Sn2Si3GeSe12 [P1] by HSE06 → density 4.316 g/cm³, mean distance to the nearest neighbour 2.317 Å, lattice constant a 6.227 Å, lattice constant b 9.604 Å, lattice constant c 9.615 Å, mean distance from Ge to its 4 nearest neighbours 2.369 Å
AuCu2Sn3(11-20) surface [R-3], film thickness 7.3 Å by optB88-vdW (remark: doubtful: it includes the strain energy of another functional's geometry) → surface energy 1.03 J/m²